Calculated properties

## amorphous SiO2 with 4.1 OH per nm², etch step (*O)3SiF + HF(g) + HF(g) → (*O)2SiF2 + *OH + HF(g) (HF breaking the Si-O back bond, with a second HF as the proton's relay), at a site where one Si atom starts bonded to F at 1.59, O at 1.60, O at 1.62, O at 1.63 Å, 1.45 nm² cell
RPBE//r2SCAN+rVV10 results
remark: not checked against measurements; one patch of a glass that a learned potential made; one site of one small amorphous model; the reference surface relaxed to a lower form; the surface is metastable, as it has a lower form
E_ads of both molecules together before reaction (negative if bound): -0.77 eV
reaction energy from the separated reactants to the separated products: -0.77 eV
E_rxn at the best site found, isolated reactants to isolated products: -1.30 eV
energy of the adsorbed products relative to the separated reactants, before desorption: -0.96 eV